Simulation summary

With HSE06, we obtain for a neutral La-on-In antisite defect (8-fold site) in monoclinic La₃Zn₈In₃ (C2/m, monoclinic) (28-atom cell, from the pure elements) (remark: doubtful: it includes the strain energy of another functional's geometry) a formation enthalpy of 1.1 eV.
With WC, we obtain for a neutral In vacancy defect (site 2 of 2) in tetragonal Ag₁₅In₄Sb (P4/mmm, tetragonal) (40-atom cell, from the pure elements) (remark: doubtful: it includes the strain energy of another functional's geometry) a formation enthalpy of 1.5 eV.
With PBEsol, we obtain for a neutral Cd vacancy (site 5 of 8) in Cd4SSe2Te (R3m) (48-atom cell, from the pure elements) a formation enthalpy of 3.3 eV.
With r²SCAN, we obtain for a neutral Bi-on-Ca antisite defect in tetragonal CaLa₂CBi (P4/mmm, tetragonal) (30-atom cell, from the pure elements) a formation enthalpy of 0.2 eV.
Calculations on a neutral Ga vacancy defect (site 4 of 5) in rhombohedral In₂Ga₅Sb₇ (R3m, rhombohedral) (42-atom cell, from the pure elements) with r²SCAN+D3(BJ)-ATM (remark: doubtful: it includes the strain energy of another functional's geometry) yield a formation enthalpy of 2.6 eV.
With PET-OMAD-S (machine-learned potential), we obtain for a neutral Pt-on-Pd antisite defect (site 2 of 5) in tetragonal PtPd₁₂Bi₃ (P4/mmm, tetragonal) (32-atom cell, from the pure elements) a formation enthalpy of 0.3 eV.
Calculations on a neutral Al-on-Sc antisite defect (site 1 of 2) in orthorhombic Sc₂GaAl₂N₅ (Imm2, orthorhombic) (50-atom cell, from the pure elements) with r²SCAN+D3(BJ)-ATM yield a formation enthalpy of 0.3 eV.
With r²SCAN, we obtain for a neutral V vacancy in ZrV4Mo (F-43m) (24-atom cell, from the pure elements) a formation enthalpy of 2.5 eV.
Calculations on a neutral H interstitial defect in tetragonal ScBiSe (P4/nmm, tetragonal) (24-atom cell, from the pure elements) with MACE-MPA-0 (machine-learned potential) yield a formation enthalpy of 0.2 eV.
With mBEEF, we obtain for a neutral In-on-Y antisite defect in monoclinic YScInN₃ (P2/m, monoclinic) (24-atom cell, from the pure elements) (remark: doubtful: it includes the strain energy of another functional's geometry) a formation enthalpy of 4.2 eV.
With rVV10, we obtain for a neutral Te vacancy (site 3 of 6) in HfZrPtTe6 (P3m1) (36-atom cell, from the pure elements) a formation enthalpy of 3.2 eV.
With r²SCAN+D3(BJ), we obtain for a neutral Sb vacancy defect in tetragonal Y₅Au₂Sb (I4/mcm, tetragonal) (32-atom cell, from the pure elements) a formation enthalpy of 4.3 eV.
With HSE06, we obtain for a neutral O vacancy (site 3 of 6) in Mg3Ga2O6 (R3m) (33-atom cell, from the pure elements) (remark: doubtful: it includes the strain energy of another functional's geometry) a formation enthalpy of 4.2 eV.
With SevenNet-0 (machine-learned potential), we obtain for a neutral N interstitial in In4AlN2As3 (P1) (30-atom cell, from the pure elements) a formation enthalpy of 0.5 eV.
With HSE06, we obtain for a neutral Pt-on-W antisite defect in monoclinic W₂Mo₇Pt₃ (Pm, monoclinic) (24-atom cell, from the pure elements) (remark: doubtful: it includes the strain energy of another functional's geometry) a formation enthalpy of -1.0 eV.
With LDA, we obtain for a neutral Sb vacancy defect in tetragonal Na₃SbS₄ (32-atom cell, from the pure elements) (remark: doubtful: it includes the strain energy of another functional's geometry) a formation enthalpy of 5.8 eV.